{"compound": "F-terminated monoclinic HfO2(001) (7.6 bridging F/nm²)", "system": "C atom (bonded to 3 H and Si, and to Hf of the surface) of intact adsorbed SiMe3(NHSiMe3), 0.95 nm⁻² coverage", "method": "r²SCAN on r²SCAN+rVV10 geometries", "remark": "one of several forms of this termination; the surface is metastable, as it has a lower form", "net Bader charge of the carbon atom in the ground state [e]": -0.75, "Bader charge on C in the core-hole state, including the charge of the hole [e]": -1.45, "Bader electron gain ΔN of the adsorbate in response to core ionization (overestimates the transferred charge)": 0.11}
{"compound": "Na monomer on Mo(110)", "method": "transition-state theory on RPBE with r²SCAN+rVV10's prefactor", "remark": "the same calculation in r2SCAN+rVV10 missed its lab check on barriers; only a scale, as the barrier is under 3 kT", "per-path rate constant for hopping in the lowest-barrier direction at 25 °C [s⁻¹]": 2.7e+11, "per-path rate constant for hopping in the lowest-barrier direction at 100 °C [s⁻¹]": 3.6e+11, "per-path rate constant for hopping in the lowest-barrier direction at 250 °C [s⁻¹]": 5e+11, "per-path rate constant for hopping in the lowest-barrier direction at 400 °C [s⁻¹]": 6.1e+11}
{"compound": "CH3CH2I* → C2H5* + I* on EtCp-precovered Ru(0001) (1.9 EtCp/nm²)", "system": "A = 1.59 nm²", "method": "harmonic transition-state theory on RPBE//rev-vdW-DF2", "remark": "any barrier to entering the layer is left out; further bonds break past the saddle", "log10(s_r) at 300 °C, with s_r the reactive sticking coefficient without blocking by the layer": -3.9}
{"compound": "4H-SiC", "system": "K_Si, 4H polytype, quasi-cubic Si site, q = +1, spin moment 2 μ_B, defect density 1e20 cm⁻³, without phonon-carrier scattering, isotropic average", "method": "PBEsol (partly with r²SCAN force constants) + T-matrix and Boltzmann transport", "remark": "the same calculation in r2SCAN missed its lab check on dopants that give free carriers; the defect's scattering is probably a little low; leaves out scattering by the defect's spin or reorientation; from a small supercell, whose images affect the defect strongly", "suppression of the phonon thermal conductivity at room temperature [%]": 72, "additional thermal resistivity at room temperature [m K/kW]": 5.9}
{"compound": "InP", "space_group": "F-43m", "system": "cleavage through a sheet of interstitial H in the (110) plane, 2.03 H per nm² or 1 per 2 primitive cells of the plane, neutral cell, cut between atomic planes 2.09 Å apart, with In and P outermost on both sides", "method": "DFT (r2SCAN)", "maximum local magnetic moment at a rigid opening of 2.2 Å [μB]": 0.16, "largest site magnetic moment with the two halves moved rigidly far apart [μB]": 0.11}
{"compound": "m-HfO2(001) on a-SiO2", "system": "Si atom (bonded to 5 O at 1.65 to 1.83 Å; 2.3 Å from the defect's centre; 1.1 Å into the amorphous SiO2 from the interface) at interstitial H (charge +1; 1.5 Å into the amorphous SiO2 from the interface) in a stack", "method": "hybrid DFT (HSE06)", "remark": "one small model of the interface", "silicon partial atomic charge (IAO scheme, ground state) [e]": 1.73}
{"compound": "gas-phase Si2H6 activation by MoI4 through oxidative addition to yield Mo(SiH3)2I4", "method": "PW6B95-D3(BJ)//ωB97X-D3(BJ) (ωB97X-V for some structures)", "remark": "the same calculation in ωB97M-V missed its lab check on activation energies; DFT didn't confirm the whole path; spin-contaminated", "relative enthalpy ΔH of the singlet TS in step 1 of 2 at 298 K (separated reactants as zero) [kJ/mol]": 6.0}
{"compound": "adsorbate-free ZrN(100)", "system": "ordered monolayer of the thiol C4H10S (R-SH → RS* + ½ H2, R = butyl), grafting density 3.82 molecules/nm², 2 per simulation cell", "method": "optB88-vdW on rev-vdW-DF2 geometries", "remark": "this kind of calculation missed its lab check; such changes were mostly too negative; noisy by about 0.05 eV", "work function change upon coating [eV]": 0.84}
{"compound": "hexagonal GaN", "system": "Ti_i, charge +4, atom: Ti with 6 N at 1.82 to 2.68 Å and 6 Ga at 2.52 to 2.72 Å, part of the defect", "method": "r²SCAN ΔSCF", "remark": "such values missed their lab check, which had only other elements; less sure, as charge may have moved towards the hole", "Ti 2p binding energy minus that of titanium substituting for gallium in charge state +1 [eV]": 1.37, "final-state contribution to the Ti 2p core-level shift relative to Ti on the Ga site in charge state +1 [eV]": -0.41}
{"compound": "gas-phase reaction between SiF4 and CH3 yielding SiF3 and CH3F by abstraction", "method": "transition-state theory with Eckart tunneling on r²SCAN-D4//ωB97X-D3(BJ)", "log10 rate constant (cm3 molecule-1 s-1, 200 °C, high-P limit)": -39.1}
{"compound": "Au", "space_group": "Fm-3m", "system": "Re solute substituting for Au at the 60° dislocation with Burgers vector 1/2⟨110⟩, b = 1/2⟨110⟩, line direction ⟨110⟩, slip plane (111), defect spacing of 8.7 Å along the line", "method": "DFT-PBEsol", "shortest interatomic distance to Re at the core [Å]": 2.73, "Löwdin charge on Re at the dislocation core [e]": -0.25, "lowest-energy site to core center distance [Å]": 5.8, "excess Voronoi volume of its most stable site in the clean dislocation core [%]": -1.2}
{"compound": "α-cristobalite SiO2(101) with 4.9 single silanols per nm²", "system": "band of the Si-O stretch of OH bonded to Si (mixed with the bend of OH bonded to Si; motion of the slab's own bonds; the lower in wavenumber of 2 such; one mode per cell) at the reacting site after the step O-SiMe3* + SiH2Cl2 → O-SiH2Cl* + SiMe3Cl (earlier: SiMe3(NMe2) binds at O-H and loses NMe2 as HNMe2), 1.6 nm² cell", "method": "DFT-PBEsol", "remark": "not checked against measurements; the product may have lower forms", "IR intensity per cell from the dynamic dipole normal to the surface [km/mol]": 50}
{"compound": "amorphous In-Zn mixed oxide with a molar In-to-Zn ratio of 2:1", "system": "O atom (bonded to 4 In; 3.16 Å from the defect) at an O vacancy holding one H (charge +1; as H on metal; the missing O was bonded to 3 In; nearest metals In at 2.0 Å, In at 2.3 Å, In at 2.4 Å, In at 3.1 Å and In at 3.2 Å)", "method": "HSE06 on r²SCAN geometries", "remark": "such values missed their lab check; a learned potential made the glass; the structure isn't a minimum in HSE06", "¹⁷O quadrupole coupling C_Q (eQV_zz/h) [MHz]": 3.37}
{"compound": "(0001) surface of β-Si3N4 terminated by NH2 (6.0 nm⁻²) and NH (6.0 nm⁻²)", "system": "etch step (*N)2SiF2 + CHF3(g) → (*N)SiF3 + *N(CHF2) (CHF3 breaking the Si-N back bond; once the site has reacted with 1 HF; the site also has a dative bond to *NH2), in-plane cell area of 1.50 nm²", "method": "rev-vdW-DF2//r²SCAN+rVV10", "remark": "not checked against measurements", "E_ads of the reactant (negative if bound) [eV]": -0.44, "ΔE_rxn from isolated reactants to product [eV]": 0.21}
{"compound": "monoclinic (P21/c) Hf0.5Zr0.5O2 with Mg on 6.25% of the cation sites and compensating vacancies on 3.12% of the O sites", "system": "clamped to the polar phase's (111) plane at 0% biaxial strain, in its own lowest orientation, one quasi-random Hf15Zr15Mg2O62 cell", "method": "r²SCAN+rVV10", "remark": "the monoclinic phase is strongly distorted", "average bond distance of Mg to its bonded neighbors [Å]": 2.089}
{"compound": "a free-standing (101) film of 6 cation layers cut from tetragonal (P42/nmc) ZrO2", "system": "indexed on a 3.6 × 3.6 × 5.2 Å cell, bare, doped with 1 La for Zr and 1 F for O per 45 Å² cell, dopants in the second cation layer", "method": "r²SCAN on r²SCAN+rVV10 geometries", "remark": "not checked against measurements", "solution energy of La taking up hexagonal La2O3 and HF and giving off monoclinic ZrO2 and H2O [eV per La]": -1.114, "doping-induced change in the vacuum level difference (dopant-side surface minus opposite surface) [eV]": 0.29}
{"compound": "Al3Sc", "space_group": "Pm-3m", "system": "Ru randomly substituted for Al, 12.0 defects per 100 lattice sites, i.e. 16% of the Al sublattice", "method": "r²SCAN on PBEsol geometries", "approximate relative contribution of scandium to the PDOS at E_F [%]": 39, "approximate relative contribution of aluminum to the PDOS at E_F [%]": 17, "approximate relative contribution of ruthenium to the PDOS at E_F [%]": 44}
{"compound": "second transition state in the aqueous cleavage of the Hf-O bond of Hf(OH)3-OTi(OH)3 (a cluster model of doped or mixed HfO2) by F⁻", "system": "3 further explicit waters, etchant at 1 mol/L, a path on which the metal first binds the new group; at this point: Hf-O breaks", "method": "ωB97M-V/SMD//B3LYP-D4", "Wiberg bond index (WBI) for the Hf-O bond to the departing group": 0.13, "q_IAO(central Hf) [e]": 1.75, "partial charge on the leaving oxygen from intrinsic atomic orbital analysis [e]": -0.80}
{"compound": "bare Ta(110) surface", "system": "C atom (bonded to 3 H and N; one of 6 alike) of intact adsorbed HfCp(NMe2)3, 0.81 nm⁻² coverage", "method": "r²SCAN+rVV10", "remark": "partly dissociated, with a bond stretched by over 18%", "minimum C–H bond length [Å]": 1.09, "longest C–H bond length [Å]": 1.10, "bond distance R(C–N) [Å]": 1.47, "vertical position with respect to the top non-H surface atom prior to adsorption [Å]": 3.3}
{"compound": "supported Sb_4 on the bare CoSi2(111) surface terminated by the Si-Co-Si trilayer", "system": "non-reacted adsorption configuration", "method": "RPBE", "remark": "the same calculation in r2SCAN+rVV10 missed its lab check", "relative energy of the upright or heaped isomer with respect to the flat-lying isomer [eV]": 1.38}
{"compound": "rutile TiO2", "space_group": "P42/mnm", "system": "Cr_Ti, charge 0, spin 1, about C2 symmetry, nucleus: O with 1 Cr at 1.76 Å and 2 Ti at 2.09 Å, 1.76 Å from the atom with the most spin", "method": "hybrid DFT (HSE06)", "¹⁷O HFC principal value A_ii (lowest in magnitude) [MHz]": 5.18, "intermediate-magnitude principal value of the ¹⁷O hyperfine tensor [MHz]": -7.12, "¹⁷O HFC principal value A_ii (greatest in magnitude) [MHz]": 29.5, "A_iso^core(¹⁷O) [MHz]": -8.12}
{"compound": "perovskite SrTiO3 with 1 Bi_Sr and 1 Na_Sr substitutions in 8 formula units", "system": "lowest-energy ordering among those sampled, stress-free, SG Pmm2, pseudocubic lattice parameters a ≤ b ≤ c, single domain at 0 K under clamped (fixed-strain) conditions", "method": "DFT (LDA)", "remark": "the same calculation in r2SCAN+rVV10 missed its lab check; functionals disagree over twofold along one direction; functionals give different space groups; the cell is polar, so this may be a frozen ferroelectric's response; omits the quantum motion that keeps real SrTiO3 non-polar", "avg. static dielectric constant κ": 308, "total (electronic + ionic) dielectric constant along a": 560, "b-axis static dielectric constant": 300, "c-axis static dielectric constant": 66.1}
{"compound": "interstitial H near the interface of Si3N4 on Si(001)", "system": "1.5 Å into the amorphous Si3N4 from interface 2, bonded to 1 N at charge +1, bonded to 1 Si at charge -1", "method": "HISS", "remark": "one site in one model; the H stays a proton, with its electrons on the stack's own atoms; its depth differs with its charge; the same calculation in HSE06 missed its lab check", "effective correlation energy U (negative for negative-U behavior), charge state 0 [eV]": -1.50}
{"compound": "the gas-phase dissociative electron attachment e⁻ + Pt(NH2)(acac) → Pt(acac)⁻ + NH2", "system": "acac: acetylacetonato", "method": "PBE0-D3(BJ)//ωB97X-D3(BJ)", "remark": "not checked against measurements", "thermochemical onset at 0 K [eV]": 2.45}